r2SCAN+rVV10 gives Ir on the Co site (Ir_Co) in cubic ZrTaCo4 (F-43m) (1 in 16) a density of states N(E) averaged over approximately EF ± 0.4 eV of 1.034 states/eV per atom, a spin polarization around the Fermi energy of -0.59 %, a total spin moment ms of the cell of 19.68 Bohr magnetons and a largest local spin magnetic moment μ_spin of 1.496 Bohr magnetons.
HISS gives a neutral Al vacancy defect (v_Al) in rhombohedral Ba2GaAl (R3m) (28-atom cell) a density of states N(E) averaged over approximately EF ± 0.4 eV of 0.691 states/eV per atom.